Formula	Space group	Theory	Result
Mn3Zn5	No. 65	r2SCAN	Mn 3d electron count per atom (filled states) 5.8; centre of gravity of the occupied Mn 3d states with respect to the Fermi energy -3.00 eV; Zn 3d electron count per atom (filled states) 10; centre of gravity of the occupied Zn 3d states with respect to the Fermi energy -7.64 eV
Hf2Ga2Al3	C2/m	r2SCAN	ωp 4.13 eV; RMS Fermi velocity 6.56 ×10⁵ m/s; ρ0λ product 19.6 ×10⁻¹⁶ Ω m²; ωp,min 3.77 eV; Drude plasma energy (maximum over directions) 4.59 eV; ρ0λ along the best axis 16.1 ×10⁻¹⁶ Ω m²